First-principles data

Within ωB97X-D3(BJ), gaseous ZrCp(NMe2)2 (name: (cyclopentadienyl)bis(dimethylamido)zirconium) is found to have a ZPE of 6.756 eV.
As on Si's site next to F on O's site in α-quartz SiO2 (space group P3221) (charge -1, spin 1/2, about C1 symmetry, nucleus: O with 1 Si at 1.60 Å and 1 As at 1.83 Å, 1.83 Å from the atom with the most spin) was studied in HSE06 (remark: this charge is never the stable one), where its smallest-magnitude principal value of the ¹⁷O hyperfine tensor equals 3.30 MHz, its ¹⁷O A-tensor eigenvalue of intermediate magnitude equals 4.15 MHz, its oxygen-17 hyperfine interaction tensor eigenvalue farthest from zero equals -17.5 MHz and its core contribution to the ¹⁷O Fermi contact term equals 4.86 MHz.
Zn on In's site next to interstitial H in bixbyite In2O3 (space group Ia-3) (charge 0, on the In site with 6 O at 2.13 to 2.23 Å, atom: In with 6 O at 2.12 to 2.50 Å, 3.4 Å from the defect) was studied in r²SCAN, where its ground-state partial charge on indium from Bader analysis equals 1.94 e and its change in In Bader charge relative to the perfect crystal equals 0.00 e.
Within optB88-vdW//r²SCAN+rVV10, tricarbonyl(trimethylenemethane)ruthenium adsorbed on a full inhibitor layer of N,N-dimethylaniline (bound by PhNMe2 → C8H10N* + ½ H2; 1.9 per nm²) on bare Ru(0001) (1.57 nm² cell) (remark: not checked against measurements) is found to have a molecular adsorption energy (negative if bound) of -0.68 eV.
Within harmonic transition-state theory on RPBE//rev-vdW-DF2, the reaction Rh(EtCp)* → Rh* + (EtCp)* on Rh(211) (remark: an earlier saddle may be higher) is found to have a base-10 logarithm of the forward reaction rate constant in s⁻¹ at 200 °C of 5.7, a base-10 logarithm of the forward reaction rate constant in s⁻¹ at 300 °C of 6.9, a base-10 logarithm of the forward reaction rate constant in s⁻¹ at 400 °C of 7.8 and a log10(k_rev/s⁻¹) at 300 °C, per site at unit coverages of 7.9.
a freestanding (001)-oriented nonpolar Pbcn HfO2 thin film with a thickness of 4 cation layers (clean slab, indexed to a 4.9 × 5.7 × 5.2 Å bulk cell) was studied in one-shot HSE06 on r²SCAN+rVV10 orbitals and geometries (remark: this method missed its lab check; the k-mesh can miss a band edge), where its ionisation energy from the bulk band edge (mean of both faces) equals 8.44 eV.
silicon (Si) (space group Fd-3m) (uniaxial tension along [100] superimposed on a constant hydrostatic pressure of 8 GPa, other stress components relaxed, stress and strain relative to the hydrostatic state) was studied in PBEsol, where its true stress in tension at 15% strain equals 21.5 GPa, its true stress in tension at 17.5% strain equals 24.8 GPa and its true stress in tension at 20% strain equals 26.9 GPa.
gaseous Hf(NH2)(NMe2) (name: amido(dimethylamido)hafnium) was studied in binary-encounter-Bethe (BEB) theory on Hartree-Fock orbitals with an ωB97M-V threshold (remark: not checked against measurements; Hartree-Fock's electronic state may differ from DFT's), where its electron-impact ionization rate constant (Maxwellian EEDF, Te = 2 eV) equals 2.4e-15 m³/s, its electron-impact ionization rate constant (Maxwellian EEDF, Te = 3 eV) equals 1e-14 m³/s, its electron-impact ionization rate constant (Maxwellian EEDF, Te = 5 eV) equals 3.9e-14 m³/s and its electron-impact ionization rate constant (Maxwellian EEDF, Te = 10 eV) equals 1.4e-13 m³/s.
w-ZnO:Mg with Mg at 50% of cation sites ((0001) film, -2% biaxial strain, one Zn24Mg24O48 SQS) was studied in r²SCAN+rVV10, where its effective coordination of Zn atoms equals 4.0, its average first-shell bond length of Zn equals 1.961 Å, its effective coordination of Mg atoms equals 4.0, its average first-shell bond length of Mg equals 1.948 Å, its effective coordination of O atoms equals 4.0 and its average first-shell bond length of O equals 1.955 Å.
the gas-phase dissociative ionization e⁻ + NbO2Br → NbOBr + O⁺ + 2 e⁻ was studied in B2GP-PLYP-D3(BJ)//ωB97X-D3(BJ) (remark: not checked against measurements), where its thermodynamic energy threshold E_thr at 0 K equals 20.56 eV.
Within transition-state theory on r²SCAN+rVV10, Mo(C6H6)2 adsorbed on a full inhibitor layer of acetic acid (bound by AcOH → C2H3O* + O* + ½ H2; 3.9 per nm²), less one molecule per cell, on pristine Mo(110) (supercell area of 1.54 nm²) (remark: not checked against measurements; a structure isn't fully relaxed; with estimated vibrations) is found to have an activation energy for molecular desorption from the Arrhenius equation at 250 °C of 1.02 eV, a log10 of the pre-exponential for desorption of the adsorbed molecule without reaction, in s⁻¹, at 250 °C of 16.4, a base-10 logarithm of the rate constant for desorption of the intact molecule in s⁻¹ at 150 °C of 4.3, a base-10 logarithm of the rate constant for desorption of the intact molecule in s⁻¹ at 250 °C of 6.6 and a base-10 logarithm of the rate constant for desorption of the intact molecule in s⁻¹ at 350 °C of 8.2.
Within HSE06, V_O defect in amorphous InGaZnO4 (Δμ = 0 relative to ½O2, EF = CBM, sample 5 with 168 atoms) (remark: a learned potential made the glass; not checked against measurements; corrected for the glass's own relaxation) is found to have an E_form,min + E_mig (long-range), charge +2 of 3.55 eV.